Calculated properties

1. clean Ge(001)-2x1, reaction B2H6(g) → BH3* + BH3* (dissociative adsorption; the two halves go to neighbouring atoms of two dimers in one row) at whichever two nearby dimer atoms give the lowest path (bare Ge and bare Ge), A = 2.56 nm² per surface cell: r2SCAN+rVV10 (remark: this method missed its lab check on barriers) reaction barrier starting from an intermediate, E_act 1.14 eV, TS energy vs. separated reactants 0.48 eV, Ea,rev 0.52 eV, energetic span δE, max(Ej − Ei) with state j after state i 1.14 eV
2. OH-terminated α-cristobalite SiO2(101) with 4.9 OH nm⁻² as single silanols, reaction O-InMe(dmp)* + NH3 → O-In(NH2)(dmp)* + CH4 (co-reactant's ligand exchange; following O-H* + InMe2(dmp) → O-InMe(dmp)* + CH4; the grafted In is bonded to one O of the surface; dmp = 3-dimethylaminopropyl), in-plane supercell area of 1.63 nm²: rev-vdW-DF2//r2SCAN+rVV10 (remark: r2SCAN+rVV10 missed its lab check on barriers; a higher saddle may lie on the way) ΔE‡ relative to the adsorbed reactants 1.30 eV, energy of the transition state with respect to the infinitely separated reactants 0.65 eV